- unsupported 2-cation-layer (010) slab cleaved from ferroelectric o-ZrO2 (Pca21), polar axis c, bare: r2SCAN+rVV10 (remark: the same calculation in HSE06 missed its lab check; it may have no barrier to the lower form; only metastable; the k-mesh can miss a band edge) ionization energy (IE) from the bulk VBM to the mean vacuum level of the two faces 7.17 eV
- a free-standing (101) film of 8 cation layers cut from polar orthorhombic (Pca21) HfO2, polar axis c, at +1.5% biaxial strain, bare: r2SCAN+rVV10 (remark: not checked against measurements; it may have no barrier to the lower form; only metastable; the k-mesh can miss a band edge) ionization potential of the positively poled surface 5.13 eV, P− surface electron affinity 3.45 eV, theoretical bandgap (counting any surface states) 3.29 eV
- unsupported 10-cation-layer slab model of the rutile (P42/mnm) TiO2 (001) surface, 2×2 cell, with 2 × (O replaced by 2 Cl) on each face per 84 Å² cell: one-shot HSE06 on r2SCAN+rVV10 orbitals and geometries (remark: not checked against measurements; the k-mesh can miss a band edge) IP (average of both sides) 8.77 eV
- freestanding (001)-oriented monoclinic ZrO2 (P21/c) thin film with a thickness of 6 cation layers, 2×1 cell, bare, doped with 1 Hf for Zr per 54 Å² cell, dopants in the outermost cation layer: one-shot HSE06 on r2SCAN+rVV10 orbitals and geometries (remark: not checked against measurements; the k-mesh can miss a band edge) dopant-side surface ionization potential 8.89 eV, ionisation potential of the surface furthest from the dopants 8.85 eV, electron affinity Eea of the film face nearer the dopant atoms 3.40 eV, far-side electron affinity 3.36 eV, theoretical bandgap (counting any surface states) 5.49 eV